First-principles data

Ti4V2Al3C3 [C2/c]
functional: r2SCAN
incompressibility: 159 GPa

CdSbAt [P21/m]
functional: r2SCAN+rVV10
incompressibility: 15 GPa

InCr2F6 [C2]
functional: r2SCAN+U
incompressibility: 33 GPa

Ba6Ag5Ge [Immm]
functional: r2SCAN
incompressibility: 26 GPa

CuZrTiSe4 [Imma]
functional: r2SCAN
incompressibility: 74 GPa

Li4As2O7 [P-1]
functional: r2SCAN
incompressibility: 52 GPa

Sc2SnS [R3m]
functional: r2SCAN
incompressibility: 86 GPa

Fe5B2P [I4/mcm]
functional: r2SCAN
incompressibility: 205 GPa

YSb3S6 [P21/m]
functional: r2SCAN+rVV10
incompressibility: 35 GPa

ScMn2Al5 [I4/mmm]
functional: r2SCAN
incompressibility: 85 GPa

ZrPtGa [P-62c]
functional: r2SCAN
incompressibility: 170 GPa

La2NiIn [P4/mmm]
functional: r2SCAN
incompressibility: 55 GPa

Rh3PdZn4 [I4/mmm]
functional: r2SCAN
incompressibility: 187 GPa

NiPdGaF6 [C2/c]
functional: r2SCAN+U
incompressibility: 56 GPa

Sr3SeS2 [P-3m1]
functional: r2SCAN+rVV10
incompressibility: 52 GPa

Y2C [P-3m1]
functional: r2SCAN+rVV10
incompressibility: 63 GPa

BaCuTe2O7 [Ama2]
functional: r2SCAN
incompressibility: 90 GPa

Ti8TaBi2 [C2/m]
functional: r2SCAN
incompressibility: 112 GPa

VCr3 [Immm]
functional: r2SCAN
incompressibility: 113 GPa

Sr5Ga3 [I4/mcm]
functional: r2SCAN
incompressibility: 26 GPa

Ca6Ag16N [Im-3m]
functional: r2SCAN
incompressibility: 74 GPa

YNiRuGe2 [I-4m2]
functional: r2SCAN
incompressibility: 140 GPa

Sc3CAs [Cmcm]
functional: r2SCAN
incompressibility: 108 GPa

FeNbTe3 [P21/m]
functional: r2SCAN+rVV10
incompressibility: 28 GPa

Ta5VRu4 [P4/mmm]
functional: r2SCAN
incompressibility: 251 GPa

Ba2W2N5 [C2/m]
functional: r2SCAN
incompressibility: 104 GPa

Mg2SnS [R-3m]
functional: r2SCAN
incompressibility: 61 GPa

PdC10N2H10Cl6 [P-1]
functional: r2SCAN+rVV10
incompressibility: 14 GPa

NbPt5 [Cmmm]
functional: r2SCAN
incompressibility: 262 GPa

Li10B14O25Cl2 [F23]
functional: r2SCAN
incompressibility: 107 GPa

Na4Fe2O5 [P21/c]
functional: r2SCAN+U
incompressibility: 65 GPa

ordered Ba1.5Ca0.5Si [Ibam]
functional: r2SCAN
incompressibility: 22 GPa